Computed values

crystal & system & method & remark & result \\
\hline
gas-phase reaction AlH(CH3)Cl → Al(CH2)Cl + H2 & - & transition-state theory on ωB97M(2)//PBE0-D3(BJ) with Lindemann falloff & the same calculation in ωB97M-V missed its lab check on main-group rates & log10 k (s⁻¹) at 300 °C in 100 Pa N$_{2}$ -16.3 \\
PSG with a 1:8 P:Si atomic ratio (modeled as Si$_{32}$P$_{4}$O$_{74}$) & reaction P-O + HCl → P-Cl + H-O of one molecule with one P-O bond, at one 1.56 Å bond picked as typical, with the attacked P bonded to 4 O, and the leaving O to 1 P and 1 Si at an angle of 144° to the bond & transition-state theory on r²SCAN+rVV10 & not checked against measurements; the glass is a bond-switching model; other bonds change too; may be several orders of magnitude too high; the highest of 2 saddles; rough, as the saddle's unstable mode wasn't resolved; a higher saddle may lie on the way; no tunnelling or back reaction & log₁₀ of the elementary-step rate constant in s⁻¹ once the molecule has reached the bond, at 25 °C -35.5; log₁₀ k$_{eff}$ (effective rate per bond in s⁻¹, equilibrium with 1 bar gas, 25 °C) -35.7 \\